Calculated properties

W(110) (clean) vs. a-SiO$_2$ (4.1 OH nm⁻²), initial uptake of HfCl4 after the inhibitor thiophene (100 Pa; a full layer wherever it stays), precursor pressure at the surface 10 Pa by transition-state theory on rev-vdW-DF2//r²SCAN+rVV10 (no better than guessing on published processes) (remark: this method missed its lab check on sticking probabilities; first steps on ideal surfaces, not a film's selectivity; one patch of a glass that a learned potential made; the limits are for a further step that takes 1 s or no time; the slab has a lower form; this approach missed its lab check on selectivity; uptake on W(110) is rough) → lower bound on the uptake rate on W(110) relative to that on SiO$_2$ at 150 °C, as log10 -13.3, lower bound on the uptake rate on W(110) relative to that on SiO$_2$ at 250 °C, as log10 -13.8, lower bound on the uptake rate on W(110) relative to that on SiO$_2$ at 350 °C, as log10 -13.8, upper bound of log_10(r_W(110)/r_SiO$_2$), r = uptake rate, at 150 °C -0.5, upper bound of log_10(r_W(110)/r_SiO$_2$), r = uptake rate, at 250 °C -0.8, upper bound of log_10(r_W(110)/r_SiO$_2$), r = uptake rate, at 350 °C -0.7